Computed values

crystal & system & functional & shortest La-N distance to the leaving ligand in the reactant [Å] & longest La-N distance to the leaving ligand in the reactant [Å] & total Wiberg-Mayer bond order to the leaving ligand & Bader charge on the leaving ligand in the reactant [e] & electronic dissociation energy to unrelaxed fragments [kJ/mol] \\
\hline
the gas-phase reaction La(iPr-amd)3 → La(iPr-amd)2 + iPr-amd & iPr-amd: N,N'-diisopropylacetamidinato & PBE0-D3(BJ) & 2.516 & 2.527 & 0.91 & -0.73 & 507 \\